DFT results

## In3AlAs2Sb2 (R3m), Ga substituting for In (next to 1 As and 3 Sb), 1 in 12
HSE results
calculated gap between filled and empty levels: 0.100 eV

## Zn2AgCa2P3 (P6_3/mmc, No. 194), Ge-for-P substitution (4-fold site), substituted fraction x = 1/18
GGA-PBEsol results
calculated gap between filled and empty levels: 0.000 eV

## Bi2Ca3Sb (P-31m, No. 162), neutral Bi vacancy, calculated in a cell of 36 atoms
HSE results
calculated gap between filled and empty levels: 0.000 eV

## LiH2SeI (Pmma, No. 51), As-for-Se substitution, substituted fraction x = 1/8
HSE results
calculated gap between filled and empty levels: 2.112 eV
net spin moment of the cell: 1 μB

## Nb6Mg3O11 (P-3m1, No. 164), Ta-for-Nb substitution, substituted fraction x = 1/12
vdW-DF-C09 results
calculated gap between filled and empty levels: 0.072 eV

## Hf3ZrS5Se3 (P3m1)
rVV10 results
calculated gap between filled and empty levels: 0.179 eV

## KNaMg2P2 (P4mm), neutral P vacancy (site 2 of 2), 24-atom cell
HISS results
calculated gap between filled and empty levels: 0.000 eV

## monoclinic ScNa3F6, Se-for-F substitution (site 1 of 3), substituted fraction x = 1/24
PBE0-1/3 results
calculated gap between filled and empty levels: 3.537 eV
net spin moment of the cell: 1 μB
largest spin moment on one atom: 0.644 μB

## SnS2 (I41/amd), Na substituting for Sn, 1 in 8
AM05 results
calculated gap between filled and empty levels: 0.000 eV

## UCaBa2O6 (P2_1/c, No. 14), neutral U vacancy, calculated in a cell of 40 atoms
HSE results
calculated gap between filled and empty levels: 2.318 eV
net spin moment of the cell: 6 μB
largest spin moment on one atom: 0.967 μB

## AgGe2As3 (Cc)
HISS results
calculated gap between filled and empty levels: 0.093 eV

## Ga5AlN5As (P3m1), Cd substituting for Ga (site 1 of 5), 1 in 20
HSE results
calculated gap between filled and empty levels: 0.000 eV

## ordered In0.25Al0.75P0.25Sb0.75 (Pmm2, No. 25), neutral Sb vacancy (site 3 of 3), calculated in a cell of 32 atoms
PBEsol+D3 results
calculated gap between filled and empty levels: 0.000 eV

## WCl3Br (C2/m, No. 12), Se-for-Br substitution, substituted fraction x = 1/6
HSE06+D3(BJ) results
calculated gap between filled and empty levels: 0.793 eV
largest spin moment on one atom: 0.668 μB

## Al6Ge5 (R-3c, No. 167), Bi-for-Al substitution, dopant: Bi, 4.17%
r²SCAN results
calculated gap between filled and empty levels: 0.055 eV

## stannite Cu2ZnGeSe4 (I-42m), Ta substituting for Cu, 1 in 8
HSE results
calculated gap between filled and empty levels: 0.000 eV

## InCu4La (F-43m, No. 216)
LDA results
calculated gap between filled and empty levels: 0.033 eV

## Ga5As2Sb3 (Cm), neutral As vacancy (site 2 of 2), 30-atom cell
r2SCAN+D3(BJ)-ATM results
calculated gap between filled and empty levels: 0.000 eV

## AlZnNO (Pmc2_1, No. 26), As-for-O substitution, substituted fraction x = 1/8
HSE results
calculated gap between filled and empty levels: 0.941 eV
net spin moment of the cell: 1 μB
largest spin moment on one atom: 0.327 μB

## CdCu2GeSe2Te2 (C2, No. 5)
LDA results
calculated gap between filled and empty levels: 0.024 eV

## ordered In0.875Ga0.125Te0.375Se0.625 (P3m1, No. 156), neutral In vacancy (site 1 of 7), calculated in a cell of 48 atoms
r2SCAN+D4 results
calculated gap between filled and empty levels: 0.000 eV

## LaO2 (C2/m, No. 12), P-for-O substitution (5-fold site), substituted fraction x = 1/36
DD-PBE0 results
calculated gap between filled and empty levels: 2.270 eV
net spin moment of the cell: 1 μB
largest spin moment on one atom: 0.292 μB

## epsilon-FeSi
GGA-PBEsol results
calculated gap between filled and empty levels: 0.142 eV

## TiPdSi (Pnma), In substituting for Si, 1 in 8
HSE results
calculated gap between filled and empty levels: 0.000 eV

## Zn3S2Se (P31m, No. 157), Sb-for-Zn substitution (next to 4 S), dopant: Sb, 16.7%
CAM-B3LYP results
calculated gap between filled and empty levels: 0.000 eV

## α-quartz SiO2 (P3_221, No. 154), Ge-for-O substitution, substituted fraction x = 1/18
revPBE0 results
calculated gap between filled and empty levels: 2.905 eV

## SrTiSi2O7 (Cmcm), Mo substituting for Ti, 1 in 4
DSH results
calculated gap between filled and empty levels: 4.886 eV

## SbAuF6 (P-1), neutral Au vacancy, 32-atom cell
GGA-PBEsol results
calculated gap between filled and empty levels: 0.000 eV

## TiK2As2 (Ibam, No. 72), Nb-for-Ti substitution, substituted fraction x = 1/6
GGA-PBEsol results
calculated gap between filled and empty levels: 0.000 eV

## HfZr2Pt4Sb4 (Fmm2), Co substituting for Pt, 1 in 12
DD-RSH-CAM results
remark: doubtful
calculated gap between filled and empty levels: 0.000 eV
net spin moment of the cell: 1 μB
largest spin moment on one atom: 2.001 μB

## In7GaAs8 (I-4m2), Zn substituting for In (site 3 of 3), 1 in 14
GGA-PBEsol results
calculated gap between filled and empty levels: 0.000 eV

## Ga6InAs7 (R3, No. 146), Bi-for-As substitution (site 2 of 3), substituted fraction x = 1/14
GGA-PBEsol results
calculated gap between filled and empty levels: 0.025 eV